formula & system & functional & remark & result \\
\hline
Ta at the Σ13 (431)[-111] symmetric tilt grain boundary in bcc Mo & one solute atom per 1.01 nm² & r²SCAN & not checked against measurements & free-surface segregation energy from a substitutional site in bulk Mo (negative if bound) (solute left where the cleavage finds it) 0.03 eV \\
sulfur at the coincidence-lattice interface of molybdenum (110) with the titanium-terminated (111) face of TiN & one solute per 0.98 nm² of interface, lattice-matched at 14:13 surface cells with a 0.8° twist, mismatch strain of 0.2% and -2.7% taken up by TiN & r²SCAN & not checked against measurements; an idealized interface, with no sites tried inside the TiN & free-surface segregation energy from a substitutional site in bulk Mo (negative if bound) (solute on the TiN fracture surface) -5.10 eV \\
Si impurity at the Mo(110)/bcc-Ta(110) coincidence-site-lattice interface & one solute atom per 0.63 nm², with Ta strained 1.1% and 1.1% to fit a 9:8 surface-cell match at 19.5° rotation & r²SCAN & not checked against measurements; an idealized interface, with no sites tried inside the Ta; an atom of the conductor has entered the other material & free-surface segregation energy from a substitutional site in bulk Mo (negative if bound) (solute on the Ta fracture surface) -1.44 eV \\